compound & symmetry & system & functional & remark & specific surface energy [J m⁻²] \\
\hline
Co2CsS2 (101) & I4/mmm & 10.7 Å thick layer & BLYP & doubtful: it includes the strain energy of another functional's geometry & 0.36 \\
AlBaIrO6 (11-20) & P312 & 5.1 Å thick layer & DFT (r2SCAN) & - & 0.62 \\
MgSe3Zn2 (100) & I-4m2 & 8.1 Å thick layer & DFT (PBEsol) & - & 0.43 \\
Au4InGa2 & R-3m & (10-11) surface, 7.3 Å film & HISS & doubtful: it includes the strain energy of another functional's geometry & 0.54 \\